Calculated properties

[r2SCAN meta-GGA] lanthanum platinum zinc germanide (LaPtZn2Ge) [Imm2]: bandwidth of hyperbolic dispersion = 0.00 eV, absorptive part ε_2 of the interband dielectric function averaged from 800 to 2500 nm = 28
[r2SCAN meta-GGA] Sc5Rh6Zn intermetallic [Immm]: bandwidth of hyperbolic dispersion = 0.00 eV, absorptive part ε_2 of the interband dielectric function averaged from 800 to 2500 nm = 44
[r2SCAN meta-GGA] magnesium palladium phosphide (Mg2Pd3P) [R-3m]: bandwidth of hyperbolic dispersion = 0.00 eV, absorptive part ε_2 of the interband dielectric function averaged from 800 to 2500 nm = 21
[r2SCAN meta-GGA] CaAu3In2 [P6/mmm]: bandwidth of hyperbolic dispersion = 0.00 eV, absorptive part ε_2 of the interband dielectric function averaged from 800 to 2500 nm = 40
[r2SCAN meta-GGA] HfTiP2 [P-3m1]: bandwidth of hyperbolic dispersion = 0.00 eV, absorptive part ε_2 of the interband dielectric function averaged from 800 to 2500 nm = 36
[r2SCAN meta-GGA] Ca4Mg2Zn3 intermetallic [C2/m]: bandwidth of hyperbolic dispersion = 0.00 eV, absorptive part ε_2 of the interband dielectric function averaged from 800 to 2500 nm = 36
[r2SCAN meta-GGA] Sc5Ir4Sn [P4/mmm]: bandwidth of hyperbolic dispersion = 0.00 eV, absorptive part ε_2 of the interband dielectric function averaged from 800 to 2500 nm = 46
[r2SCAN meta-GGA] Mg3In4Ga [C2/m]: bandwidth of hyperbolic dispersion = 0.00 eV, absorptive part ε_2 of the interband dielectric function averaged from 800 to 2500 nm = 71
[r2SCAN meta-GGA] Hf4NbRh3 intermetallic [Pmmm]: bandwidth of hyperbolic dispersion = 0.00 eV, absorptive part ε_2 of the interband dielectric function averaged from 800 to 2500 nm = 46
[r2SCAN meta-GGA] YNiCu11 intermetallic [C2/m]: bandwidth of hyperbolic dispersion = 0.00 eV, absorptive part ε_2 of the interband dielectric function averaged from 800 to 2500 nm = 52
[r2SCAN meta-GGA] rhodium germanide (Rh5Ge3) [Pbam]: bandwidth of hyperbolic dispersion = 0.00 eV, absorptive part ε_2 of the interband dielectric function averaged from 800 to 2500 nm = 38
[r2SCAN meta-GGA] strontium copper gold germanide (Sr2CuAu3Ge4) [P-4m2]: bandwidth of hyperbolic dispersion = 0.00 eV, absorptive part ε_2 of the interband dielectric function averaged from 800 to 2500 nm = 30
[r2SCAN meta-GGA] LaNiPtSn2 [P21/m]: bandwidth of hyperbolic dispersion = 0.00 eV, absorptive part ε_2 of the interband dielectric function averaged from 800 to 2500 nm = 34
[r2SCAN meta-GGA] La2Ir intermetallic [P42/mnm]: bandwidth of hyperbolic dispersion = 0.00 eV, absorptive part ε_2 of the interband dielectric function averaged from 800 to 2500 nm = 28
[r²SCAN+rVV10] Sn2Se2S [Immm]: bandwidth of hyperbolic dispersion = 0.51 eV, absorptive part ε_2 of the interband dielectric function averaged from 800 to 2500 nm = 9.0
[r2SCAN meta-GGA] YAg8Al4 intermetallic [I4/mmm]: bandwidth of hyperbolic dispersion = 0.00 eV, absorptive part ε_2 of the interband dielectric function averaged from 800 to 2500 nm = 44